First-principles data

ZrSnS2Se2 [Cc, #9] by B3LYP -> calculated widest band gap in the vicinity of the Fermi level 1.135 eV, calculated highest occupied to lowest unoccupied eigenvalue gap 1.135 eV
Cs2CdGeTe4 [I-42m], (100) surface, 18.0 Å film by HSE06 -> ionization energy 5.64 eV
Cs2NiBr5(100) surface [I4mm, #107], 7.5 Å slab by r2SCAN -> calculated band gap 0.74 eV
TaNi4Ga(010) surface [C2/m, #12], 11.7 Å slab by HSE06 -> D(E) averaged from about 0.2 eV below to about 0.2 eV above E_F 0.397 states/eV per atom
Ba3MgY3Se8 [R-3m], P substituting for Se (6-fold site), 1 in 16 by r2SCAN -> D(E) averaged from about 0.4 eV below to about 0.4 eV above E_F 0.165 states/eV per atom
Rh6CoPt2(100) surface [C2/m, #12], 10.8 Å slab by r2SCAN -> workfunction 4.65 eV
Mg2MnPd3 [P-3m1, #164], neutral H in an interstitial position, 36 atoms per supercell by r2SCAN (remark: not the ground state) -> D(E) averaged from about 0.4 eV below to about 0.4 eV above E_F 0.383 states/eV per atom, degree of spin polarisation around E_F -17.73 %, total spin moment per cell 26.98 Bohr magnetons, max. atomic spin moment m_s 4.135 Bohr magnetons
TaAsO5(100) surface [P4/n, #85], 16.6 Å slab by HSE06 -> calculated band gap 4.32 eV
Zr2C [R-3m] by r2SCAN+rVV10 -> D(E) averaged from about 0.2 eV below to about 0.2 eV above E_F 0.547 states/eV per atom, mean Fermi velocity ⟨v_F⟩ 3.950 10⁵ m/s
RhPdNiAl [F-43m, #216] by SevenNet-l3i5 (machine-learned potential) (remark: without LO-TO splitting) -> maximum zone-center phonon frequency (no LO-TO splitting) 277 cm-1
Ga4Al3P4As3 [Imm2], neutral Ga vacancy (site 3 of 4), 28-atom cell, from the pure elements by r2SCAN -> energy of formation 4.25 eV
Mg3Ni2Ga [Fd-3m, #227], neutral C in an interstitial position, 24-atom cell, chemical potentials of the pure elements by r2SCAN -> energy of formation 2.29 eV
RuNi2Cu [P4/mmm], (110) surface, 3.6 Å film by LDA -> workfunction 4.96 eV
Sc2Ga3AlN6 [C2/m, #12] by HISS+SOC -> calculated band gap 3.55 eV
Nb4VMn5(101) surface [P4/mmm, #123], 8.8 Å slab by r2SCAN -> workfunction 3.74 eV
MoSi3C4(010) surface [Cm, #8], 4.6 Å slab by HSE06 (remark: doubtful: it includes the strain energy of another functional's geometry) -> E_surf 2.14 J/m2
MgNb2Ir3 [P4/mmm] by HSE06 -> D(E) averaged from about 0.2 eV below to about 0.2 eV above E_F 0.609 states/eV per atom
UAuSb2 [P4/nmm, #129], In substituting for Sb (8-fold site), site fraction 1/16 by PBEsol -> D(E) averaged from about 0.4 eV below to about 0.4 eV above E_F 1.684 states/eV per atom, degree of spin polarisation around E_F 1.35 %, total spin moment per cell 0.538 Bohr magnetons, max. atomic spin moment m_s 2.153 Bohr magnetons
Ti5Pt4Pd [P4/mmm, #123], neutral vacancy on the Ti sublattice (site 2 of 3), 40 atoms per supercell by r2SCAN+SOC -> D(E) averaged from about 0.4 eV below to about 0.4 eV above E_F 0.995 states/eV per atom
Rh3PtAl4 [P4/mmm, #123], neutral vacancy on the Pt sublattice, 32-atom cell, chemical potentials of the pure elements by rev-vdW-DF2 (remark: doubtful: it includes the strain energy of another functional's geometry) -> energy of formation 1.53 eV
SrPbSe2(110) surface [P4/mmm, #123], 9.2 Å slab by r2SCAN (remark: doubtful) -> E_surf 0.29 J/m2
Au2ZnAt4(101) surface [I-42m, #121], 5.7 Å slab by r2SCAN (remark: doubtful: it includes the strain energy of another functional's geometry) -> E_surf -0.01 J/m2
Mo3SnS6Se2 [P3m1, #156], N substituting for S (site 2 of 6), site fraction 1/18 by rVV10 -> D(E) averaged from about 0.4 eV below to about 0.4 eV above E_F 0.132 states/eV per atom
TaW2Mo5 [I4/mmm, #139] by r2SCAN+SOC -> D(E) averaged from about 0.4 eV below to about 0.4 eV above E_F 0.450 states/eV per atom